Formula; System; Method; Distance from the S atom to its nearest neighbour, Y (charge -4) [Å]; Displacement of the S atom from the lattice site (charge -4) [Å]
trigonal YOF; S atom occupying an O lattice site; DD-RSH-CAM; 2.53; 0.34